Calculated properties

rev-vdW-DF2 gives an ordered monolayer of the silanetriol C12H28O3Si (O-H* + R-Si(OH)3 → O-Si(OH)2R* + H2O, R = dodecyl) on hydroxylated monoclinic-phase ZrO₂ (-111), bridging OH density 4.5 per nm² (packing density 2.25 molecules/nm², 1 per supercell) (remark: this kind of calculation missed its lab check; the silanes aren't cross-linked; protons moved, so the layer isn't quite the equation's product; includes a rearrangement of the surface) a monolayer height, measured from the uncoated surface's highest atom to the molecules' highest atom with H omitted of 7.9 Å. rev-vdW-DF2 gives O₂ adsorbed on Ru(0001) precovered with 1.9 Me-amd per nm² (1.59 nm² cell, Me-amd: N,N'-dimethylacetamidinate) (remark: this method missed its lab check on clean surfaces; an adsorbed state may be short-lived; only a state on top of the layer, and a chemisorbed one may have been missed) an Ead (negative = bound) of -0.40 eV. LAK on r²SCAN geometries predicts that ZnTe (F-43m) with N on 6.25% of the Te sites (1.1×10²¹ cm⁻³) (periodic array of neutral dopants, at the undoped r2SCAN+rVV10 lattice, no spin-orbit coupling) (remark: the same calculation in HSE06 missed its lab check) has a calculated ΔEg on doping (host-like band edges) of -0.615 eV. rev-vdW-DF2 gives an ordered monolayer of the carboxylic acid C5H10O2 (R-COOH → RCOO* + ½ H2, R = butyl) on bare Ti(0001) (5.39 molecules per nm², 2 per cell) (remark: not checked against measurements; r2SCAN+rVV10's magnetism here may be an artefact; a carboxylate has bent over, and binds through its carbon too; without spin, though the layer may be magnetic) an energy change per molecule on reaction of the gas with the uncoated surface (negative if energy is released) of -4.77 eV and a SAM formation energy per area vs the unfunctionalized surface and gas-phase precursor (favorable when negative) of -25.7 eV/nm². DFT (r2SCAN) predicts that O-doped GaAlAs₂ (P-4m2, 1.4×10²¹ cm⁻³, 6.25% of As sites substituted) (ordered alloy, periodic array of neutral dopants, at the undoped r2SCAN lattice, site symmetry mm2, no spin-orbit coupling) (remark: not checked against measurements; another form is close in energy, and other methods may prefer it) has a calculated mean energy of the in-gap dopant band (majority spin, VBM = 0) of 0.89 eV, a calculated minimum energy E_min of the impurity-derived majority-spin gap states (vs. VBM) of 0.46 eV, a calculated energy above Ev of the top of the majority-spin impurity band in the band gap of 1.01 eV, a proportion of majority-spin in-gap impurity band states occupied by electrons of 99 %, a degree of localisation on O of the majority-spin impurity band in the gap of 8 % and a projection of the spin-up (majority) in-gap impurity band onto the atoms adjacent to O of 41 %. r²SCAN+rVV10 gives Zn and Ge co-doped wurtzite AlN (4.17% and 4.17% of cation sites, respectively) (unstressed, one Al₄₄Zn₂Ge₂N₄₈ SQS, uniform polarity inversion across the flat-layer hexagonal state) (remark: this method missed its lab check; real films switch at far lower fields) an Ec,int from the path's maximum slope, forward direction of 33.5 MV/cm and an ideal coercive field from the steepest point of the switching energy profile, backward of 33.8 MV/cm. r²SCAN on HSE06 geometries gives In on Ga's site next to a vacancy of Ga in wurtzite GaN (P63mc) (charge 0, spin 3/2, about Cs symmetry, nucleus: Ga with 4 N at 1.93 to 1.94 Å, 3.91 Å from the atom with the most spin, mean of 2 alike) (remark: the isotropic part lacks core polarization; in a test radical the isotropic part was over 25% off the all-electron value) a ⁶⁹Ga isotropic hyperfine coupling of -33.0 MHz and a Ga-69 dipolar hyperfine constant A_dip (A∥ = A_iso + 2A_dip) of 1.18 MHz. r²SCAN+rVV10//rev-vdW-DF2 predicts that TiCl4 adsorbed on Al-terminated γ-TiAl(110) precovered with 6.6 C2H5 per nm² (periodic surface cell of 1.37 square nanometres) (remark: the same calculation in rev-vdW-DF2 missed its lab check on clean surfaces; the surface itself rearranges; the energy of spin polarization is rev-vdW-DF2's; the program warned about an electronic state; an adsorbed state may be short-lived; may include a further rebuilding of the surface; the slab's lower magnetic state isn't used; it binds differently on the clean surface) has a change in adsorbate binding energy from the clean surface (positive = weakened, negative = strengthened) of 2.05 eV. ωB97M-V//r²SCAN+rVV10 gives the reaction Al* + F* + Hacnac(g) → Al(acnac)* + HF(g) (acnac = 4-iminopent-2-en-2-olate) at a top Al atom (originally bonded to 3 F and 3 O) on fluorinated α-Al2O3(0001), with 10.2 F per nm² (in a rebuilt form of the surface, 1.37 nm² cell) (remark: not checked against measurements; the surface has many rebuilt forms, and lower ones may exist) a ΔE of ligand uptake of -1.98 eV. DFT (LDA) gives a bilayer of ZrSSe (Se-Zr-S from the bottom) on ZrS2 in AbC CaB stacking (sites lettered from the bottom, anions in capitals, strained to a common lattice) (remark: not checked against measurements) an E − E(AbC AbC) of 82.33 meV per unit cell, a vertical separation between the closest atomic planes of neighboring layers of 3.390 Å and an out-of-plane potential difference (top minus bottom, in vacuum) of 120.2 mV. PBEsol on rescaled r²SCAN geometries gives cleavage along a (10-10) plane doped with C at N sites in tantalum nitride (TaN) (P-6m2) (WC-type structure, 2.95 C per nm² or 1 per 4 primitive surface cells, neutral cell, cleaved between planes 1.70 Å apart, N-terminated on one side and Ta-terminated on the other) (remark: not checked against measurements; may be of another magnetic state; the clean faces are a reconstruction, which may need heat to form) a relaxed ΔW_sep per C atom (bulk-to-surface E_seg, negative if embrittling) of 0.32 eV, a change in relaxed work of separation ΔW_sep/W_sep,0 relative to the pure crystal of 3.6 % and an energy per unit cross-sectional area to cleave into two relaxed surfaces of 4.35 J m-2. rev-vdW-DF2 gives SiMe3Cl adsorbed on bare Cu(110) (coverage 0.93 per nm², intact) a shortest Cl-Cu bond length between adsorbate and surface of 2.46 Å. PBEsol on r²SCAN+rVV10 geometries predicts that PbTiO₃ perovskite ((110) layer biaxially strained by 0%, P1 space group, pseudocubic a axis no longer than b) (remark: not checked against measurements) has an avg. Pb Born effective charge (BEC, aa component) of 3.76 e, a mean Born charge of lead in the b direction of 3.49 e, an avg. Pb Born effective charge (BEC, cc component) of 3.73 e, an avg. Ti Born effective charge (BEC, aa component) of 6.33 e, a mean Born charge of titanium in the b direction of 5.42 e and an avg. Ti Born effective charge (BEC, cc component) of 5.93 e. TASK gives V_O–N complex near the a-SiO₂/a-InGaZnO₄ interface, model 2 (0.5 Å deep in a-InGaZnO₄, measured from interface 2) (remark: one site in one model; one charge is only metastable; the glass itself may hold the carrier; includes a wider rearrangement of the stack; the same calculation in HSE06 missed its lab check) a Fermi level above the amorphous InGaZnO₄ VBM at which charge states +4 and +2 have equal formation energy of -0.21 eV. r²SCAN+rVV10 predicts that a shorted capacitor of polar (Pca21) ZrO2 (001) between W(110) electrodes (8 cation planes thick, bcc W strained to fit the film, abrupt single-domain model, polarization counted from cubic fluorite, with 1/2 H added for each outermost cation at its top interface, polarized away from the top interface, planes counted from the interface that the polarization points away from) (remark: not checked against measurements) has a local cation–anion polar displacement normal to the interface at cation plane 2 of 0.28 Å, a local cation–anion polar displacement normal to the interface at cation plane 3 of 0.30 Å, a local cation–anion polar displacement normal to the interface at cation plane 4 of 0.30 Å, a local cation–anion polar displacement normal to the interface at cation plane 5 of 0.31 Å, a local cation–anion polar displacement normal to the interface at cation plane 6 of 0.31 Å and a local cation–anion polar displacement normal to the interface at cation plane 7 of 0.31 Å. hybrid DFT (HSE06) predicts that C on La's site in hexagonal La2O3 (P-3m1) (net spin 2 μB at charge -3 and 1 μB at charge -4) (remark: the same atoms are lower as another defect) has a ΔQ (-3/-4) of 3.30 amu^½ Å and a maximum atomic displacement between charge states -3 and -4 of 0.16 Å. r²SCAN-D4/SMD//B3LYP-D4 gives the aqueous cleavage of the Ge-Ge bond of Ge(GeH3)(OH)F-GeH3 (a cluster model of germanium) by water (3 further explicit waters, in pure water, an alternative to the lowest path found, direct path with no adduct) (remark: this method missed its lab check; ωB97M-V's barriers for Ge and SiGe are far above those from measured etch rates) a largest free energy barrier at 25 °C measured from the reactants or any preceding minimum of 134.7 kJ mol⁻¹. hybrid DFT (HSE06) predicts that the Zr–Zr complex (ZrSi–ZrSi) in alpha-quartz silica (charge +1, spin 1/2, about C1 symmetry, nucleus: Zr with 4 O at 1.91 to 2.10 Å, part of the defect, 2.1 Å from the atom with the most spin) (remark: the sign means little, as η is near 1) has a ⁹¹Zr quadrupole coupling constant CQ of -25.2 MHz and an EFG asymmetry (Vxx − Vyy)/Vzz of 0.97. LAK on r²SCAN geometries gives an O atom (bonded to 4 In; 2.94 Å from the defect) at an O vacancy holding one H (charge +1; as H on metal; the missing O was bonded to 4 In; nearest metals In at 1.9 Å, In at 2.2 Å, In at 2.2 Å, In at 2.7 Å and In at 3.4 Å) in In₂O₃ in the amorphous phase (remark: such values missed their lab check; a learned potential made the glass) an oxygen-17 quadrupolar coupling C_Q of -1.12 MHz. DD-PBE0 on HSE06 geometries gives the S–Ti complex (SC–TiSi) in 4H-silicon carbide (4H polytype, charge +1, spin 1/2, on the quasi-cubic site of C and the quasi-cubic site of Si, about Cs symmetry, nucleus: Si with 4 C at 1.83 to 1.91 Å, 3.23 Å from the atom with the most spin, mean of 2 alike) (remark: not fully relaxed; the isotropic part lacks core polarization) an isotropic hyperfine constant a(²⁹Si) of -12.4 MHz and a ²⁹Si anisotropic hyperfine parameter b (with A∥ = a + 2b) of -0.95 MHz. RPBE on r²SCAN geometries gives a potassium substitutional on titanium in hexagonal Ti₅Si₃ (P6₃/mcm, hexagonal) (most stable of the symmetry-inequivalent sites) (remark: not checked against measurements) a dissolution energy of K with elemental bulk K and Ti as reference states of 5.25 eV. rev-vdW-DF2 predicts that SiH3N(CH3)2 adsorbed on Si-terminated MnP-type RhSi(011) (axes b < a < c) precovered with 3.8 PF3 per nm² (periodic surface cell of 1.58 square nanometres) (remark: this method missed its lab check on clean surfaces; the layer rearranges into a higher form than its reference, and a lower one may exist; an adsorbed state may be short-lived; it may split as it lands) has an Ead (negative = bound) of -0.89 eV and a change in adsorbate binding energy from the clean surface (positive = weakened, negative = strengthened) of 0.87 eV. CCSD(T)//ωB97X-D3(BJ) predicts that the gas-phase ion-pair dissociation e⁻ + TiCl₃(NSi₂H₆) → TiCl₂(NSi₂H₆)⁺ (rearranged) + Cl⁻ + e⁻ (remark: not checked against measurements; some of this molecule's thresholds have a large triples correction) has a thermochemical reaction threshold ΔE(0 K) of 7.87 eV. r²SCAN+rVV10 gives zinc blende GaN with Zn on 4.17% of the cation sites and Ge on 4.17% of the cation sites (stress-free, one quasi-random Ga44Zn2Ge2N48 cell) (remark: not checked against measurements) a unit-cell dimension a of 4.491 Å.